Calculated properties

* Tl₂CaPbBr₆ in Fm3̄m: HSE06 hybrid DFT density 4.814 g/cm³, mean distance to the nearest neighbour 3.109 Å, lattice constant a 11.61 Å, mean distance from the Tl site to its 12 nearest neighbours 4.107 Å
* PtCu₁₅ in P6̄m2: optPBE-vdW volume 12.5 Å³ per atom